## RbCdInCl6 [P312]
HSE06 results
remark: doubtful: it includes the strain energy of another functional's geometry
enthalpy of formation: -1.44 eV atom⁻¹

## ZrPdGe4 [P2/m]
LDA results
remark: doubtful: it includes the strain energy of another functional's geometry
enthalpy of formation: -0.17 eV atom⁻¹

## GaBPAs [R3m]
r2SCAN results
enthalpy of formation: -0.06 eV atom⁻¹

## CaSn2S3 [P-3m1]
LDA results
enthalpy of formation: -1.09 eV atom⁻¹

## CdHgZn2S4 [I-42m]
PBEsol results
enthalpy of formation: -0.61 eV atom⁻¹

## TaCo3 [I4/mmm]
PBEsol results
enthalpy of formation: -0.18 eV atom⁻¹

## Sr2HfSnO6 [C2/m]
PBEsol results
enthalpy of formation: -2.94 eV atom⁻¹

## Co3PtCu3 [R3m]
r2SCAN results
remark: doubtful: it includes the strain energy of another functional's geometry
enthalpy of formation: 0.12 eV atom⁻¹